{"formula": "BaSr2O3", "sg": "Cmcm", "xc": "r²SCAN", "enthalpy of formation [eV per atom]": -2.82}